Computed values

r²SCAN gives Te2SO4F6 (No. 19) (remark: signs depend on the cell's orientation) a piezoelectric stress constant (e14) of -0.19 C m⁻², a piezoelectric stress constant (e25) of -0.09 C m⁻² and a piezoelectric stress constant (e36) of -0.13 C m⁻².
r²SCAN predicts that Ba3B6O11(OH)2 (No. 7) (remark: signs depend on the cell's orientation) has a piezoelectric stress constant (e11) of -0.07 C m⁻², a piezoelectric stress constant (e12) of -0.18 C m⁻², a piezoelectric stress constant (e13) of -0.01 C m⁻², a piezoelectric stress constant (e15) of 0.23 C m⁻², a piezoelectric stress constant (e24) of 0.07 C m⁻² and a piezoelectric stress constant (e26) of 0.00 C m⁻².
r2SCAN+rVV10 and r2SCAN gives LaRhTe (No. 216) (remark: signs depend on the cell's orientation) a piezoelectric stress constant (e14) of 0.15 C m⁻².
r²SCAN gives Y2Si3O3N4 (No. 113) (remark: signs depend on the cell's orientation) a piezoelectric stress constant (e14) of 0.42 C m⁻² and a piezoelectric stress constant (e36) of 0.10 C m⁻².
r²SCAN predicts that FeSi4As4 (No. 1) (remark: signs depend on the cell's orientation) has a piezoelectric stress constant (e11) of 0.18 C m⁻², a piezoelectric stress constant (e12) of 0.04 C m⁻², a piezoelectric stress constant (e13) of -0.13 C m⁻², a piezoelectric stress constant (e14) of 0.02 C m⁻², a piezoelectric stress constant (e15) of 0.04 C m⁻² and a piezoelectric stress constant (e16) of -0.02 C m⁻².
r2SCAN+rVV10 and r2SCAN predicts that AgCuAl2Te4 (No. 82) (remark: signs depend on the cell's orientation) has a piezoelectric stress constant (e14) of -0.04 C m⁻², a piezoelectric stress constant (e15) of 0.01 C m⁻², a piezoelectric stress constant (e31) of 0.00 C m⁻² and a piezoelectric stress constant (e36) of 0.01 C m⁻².
r²SCAN gives Mg2AlTaN4 (No. 31) (remark: signs depend on the cell's orientation) a piezoelectric stress constant (e15) of 0.21 C m⁻², a piezoelectric stress constant (e24) of 0.20 C m⁻², a piezoelectric stress constant (e31) of 0.52 C m⁻², a piezoelectric stress constant (e32) of 0.51 C m⁻² and a piezoelectric stress constant (e33) of -1.66 C m⁻².
r2SCAN+rVV10 and r2SCAN predicts that CuScTe2 (No. 160) (remark: signs depend on the cell's orientation) has a piezoelectric stress constant (e15) of 0.19 C m⁻², a piezoelectric stress constant (e22) of -0.31 C m⁻², a piezoelectric stress constant (e31) of 0.17 C m⁻² and a piezoelectric stress constant (e33) of 0.03 C m⁻².